Formula, Space group, Theory, Remark, Result
VCl5 (vanadium pentachloride), "P-1, #2", rev-vdW-DF2, not checked against measurements; has imaginary modes, "ΔGf(200 °C) from V(s) and Cl2(g, 1 bar), harmonic approximation -0.843 eV per atom; ΔGf(300 °C) from V(s) and Cl2(g, 1 bar), harmonic approximation -0.780 eV per atom; ΔGf(400 °C) from V(s) and Cl2(g, 1 bar), harmonic approximation -0.717 eV per atom"
Si4Ti5, "P41212, #92", rev-vdW-DF2, not checked against measurements, "ΔGf(200 °C), harmonic approximation -0.766 eV per atom; ΔGf(300 °C), harmonic approximation -0.761 eV per atom; ΔGf(400 °C), harmonic approximation -0.757 eV per atom"
NbZn16, Cmcm, optB88-vdW//rev-vdW-DF2, not checked against measurements, "ΔGf(200 °C), harmonic approximation -0.022 eV per atom; ΔGf(300 °C), harmonic approximation -0.019 eV per atom; ΔGf(400 °C), harmonic approximation -0.017 eV per atom"
VF4 (vanadium tetrafluoride), "P21/c, #14", optB88-vdW//rev-vdW-DF2, not checked against measurements; has imaginary modes; open d shells are described poorly without a U, "ΔGf(200 °C) from V(s) and F2(g, 1 bar), harmonic approximation -2.647 eV per atom; ΔGf(300 °C) from V(s) and F2(g, 1 bar), harmonic approximation -2.584 eV per atom; ΔGf(400 °C) from V(s) and F2(g, 1 bar), harmonic approximation -2.521 eV per atom"